crystal	symmetry	functional	remark	energy of mixing from Ag5Cu and Li5Cu in the Amm2 structure [meV/atom]
LiAg4Cu	Amm2	AM05	doubtful: it includes the strain energy of another functional's geometry	-62.81
Li4AgCu	Amm2	AM05	doubtful: it includes the strain energy of another functional's geometry	-88.70